U2N2Te in I4/mmm, +1.8% [100]/[001] shear strain
functional: hybrid DFT (HSE06)
magnetic moment per atom: 0.8 μ_B/atom

FeAl in Pm-3m, +3% [001]/[110] shear strain
functional: DFT (r2SCAN)
magnetic moment per atom: 0.4 μ_B/atom